Formula, Space group, System, Method, Remark, Result
SrFeRhAs2, No. 22, ordered variant in I-4m2, r²SCAN, -, electronic density of states near the Fermi level (within about 0.4 eV) 0.462 states/eV per atom
InAl3NSb3, No. 160, -, SevenNet-l3i5 (machine-learned potential), -, elastic stiffness c44 16.12 GPa; Poisson's ratio (Voigt–Reuss–Hill average) 0.382; polycrystalline P-wave velocity 3.925 km/s; aggregate shear-wave velocity V_S 1.716 km/s; elastic Debye temperature θ_D 193.8 K
Mn5Pd, No. 189, -, GGA-PBEsol, -, electronic density of states near the Fermi level (within about 0.2 eV) 1.338 states/eV per atom; G_VRH 117.4 GPa; Young's modulus (Voigt–Reuss–Hill average) 310.7 GPa; elastic stiffness c11 427.1 GPa; elastic stiffness c12 253.7 GPa; elastic stiffness c13 184.1 GPa
tantalum phosphide, No. 194, -, r²SCAN, -, volume per atom 19 A^3/atom
La2Ir3CdSi4, P-4m2, at 1.5 GPa, PET-OMat-S (machine-learned potential), -, volume per atom 19 A^3/atom
NbSn2Se2S4, No. 12, -1.5% (001) biaxial strain, r²SCAN+D3(BJ), -, electronic density of states near the Fermi level (within about 0.2 eV) 0.216 states/eV per atom; E_strain 3.103 meV/atom; average in-plane stress (tensile positive) -1.502 GPa
ordered In0.5Al0.5Te, No. 166, -, optB88-vdW, -, elastic stiffness c33 43.48 GPa; elastic stiffness c44 21.73 GPa; Poisson's ratio (Voigt–Reuss–Hill average) 0.286; polycrystalline P-wave velocity 3.353 km/s; aggregate shear-wave velocity V_S 1.835 km/s; elastic Debye temperature θ_D 195.7 K
Li2MgSn, No. 216, -, r²SCAN, doubtful: the gap is so narrow that the bands may be crossed or inverted, calculated direct band gap 2.003 eV
HgMg5Se4Te2, No. 156, -, WC, -, enthalpy of formation -0.9 eV/atom
Co7Sn, No. 225, -, GGA-PBEsol, -, unit cell dimension a 7.154 Å; crystal density 9.636 g/cm³; average nearest-neighbour interatomic distance 2.529 Å; smallest first-neighbour distance of cobalt 2.529 Å; d_max from Co to its first coordination shell 2.529 Å
MgHgZn2Te4, Aem2, -, PBE0, doubtful: it includes the strain energy of another functional's geometry, energy relative to the I-42m ordering -2.682 meV/atom
Ru2Ni3Al3Si2, No. 38, +3% (001) biaxial strain, PET-MAD-S 1.6 (machine-learned potential), -, E_strain 22.29 meV/atom; average in-plane stress (tensile positive) 9.283 GPa
La2FeIr4Sn3, No. 115, -, PET-OMat-S (machine-learned potential), without LO-TO splitting, highest phonon wavenumber at q = 0 (without LO–TO splitting) 218 1/cm
Ba4Rh2Au2CN, I4/mmm, -, r²SCAN, -, enthalpy of formation -0.6 eV/atom
LaNdBiO2, No. 123, -, MACE-MPA-0 (machine-learned potential), -, enthalpy of formation -2.7 eV/atom
Ba3Al2Ge2, No. 71, -, PET-MAD-S 1.6 (machine-learned potential), without LO-TO splitting, highest phonon wavenumber at q = 0 (without LO–TO splitting) 348 1/cm
lithium aluminate, No. 8, -, RPA@r²SCAN, -, energy relative to the I-42d ordering 112.1 meV/atom
Li4SnSiS6, Cm, -, r²SCAN, -, crystal density 2.454 g/cm³; average nearest-neighbour interatomic distance 2.262 Å; unit cell dimension a 6.794 Å; cell parameter along the b axis 11.69 Å; unit cell dimension c 6.792 Å; angle β between the conventional lattice vectors a and c 113.0 degrees
AgSbF6, Fm-3m, -, SevenNet-l3i5 (machine-learned potential), -, G_VRH 4.54 GPa; Young's modulus (Voigt–Reuss–Hill average) 12.55 GPa; elastic stiffness c11 30.47 GPa; elastic stiffness c12 11.61 GPa; elastic stiffness c44 2.65 GPa; Poisson's ratio (Voigt–Reuss–Hill average) 0.383
WTa2Co, No. 166, -, PET-OMat-S (machine-learned potential), -, elastic stiffness c11 217.1 GPa; elastic stiffness c12 260.0 GPa; elastic stiffness c13 148.2 GPa; elastic stiffness c33 340.8 GPa; elastic stiffness c44 -1151 GPa
LiScRhPt, F-43m, -, HSE, -, lowest optical phonon frequency at Γ (imaginary shown as negative) 140.6 1/cm
magnesium indium telluride, No. 40, -, GGA-PBEsol, without LO-TO splitting, highest phonon wavenumber at q = 0 (without LO–TO splitting) 271 1/cm
Sr2Ti2As2OF2, No. 139, with the lattice vectors of Sr2Ti2Sb2OF2, LDA, -, electronic density of states near the Fermi level (within about 0.2 eV) 0.435 states/eV per atom
Ni5Cu2, No. 71, -, HSE, -, total magnetic moment per atom 0.6 μB per atom